Computed values

According to r2SCAN+U, CsMgTiF₆ [Imma] has an average net Bader charge per Cs atom of 0.95 e, an average net Bader charge per Mg atom of 1.80 e, an average net Bader charge per Ti atom of 2.22 e and an average net Bader charge per F atom of -0.83 e. According to r2SCAN, Mg₃Pt₄B₃ [I4̄3d] has an average net Bader charge per Mg atom of 1.67 e, an average net Bader charge per Pt atom of -1.13 e and an average net Bader charge per B atom of -0.16 e. At the r2SCAN level, Y4Sn2N [I4/mmm] shows an average net Bader charge per Y atom of 1.62 e, an average net Bader charge per Sn atom of -2.23 e and an average net Bader charge per N atom of -2.02 e. At the r2SCAN+rVV10 level, Ba2GaAlTe5 [Cmc21] shows an average net Bader charge per Ba atom of 1.39 e, an average net Bader charge per Ga atom of 0.69 e, an average net Bader charge per Al atom of 1.86 e and an average net Bader charge per Te atom of -1.06 e. At the r2SCAN level, La₁₀Sn₄O₃ [I4/mmm] shows an average net Bader charge per La atom of 1.22 e, an average net Bader charge per Sn atom of -1.95 e and an average net Bader charge per O atom of -1.47 e. According to r2SCAN, YAgCr₂O₈ [I4̄m2] has an average net Bader charge per Ag atom of 0.88 e, an average net Bader charge per Y atom of 2.33 e, an average net Bader charge per Cr atom of 2.19 e and an average net Bader charge per O atom of -0.95 e. At the r2SCAN level, Y₂NbCo₂ [Immm] shows an average net Bader charge per Y atom of 1.48 e, an average net Bader charge per Nb atom of -0.15 e and an average net Bader charge per Co atom of -1.41 e. At the r2SCAN level, NbCuZn₁₁ [C2/m] shows an average net Bader charge per Nb atom of 0.93 e, an average net Bader charge per Cu atom of -0.30 e and an average net Bader charge per Zn atom of -0.06 e.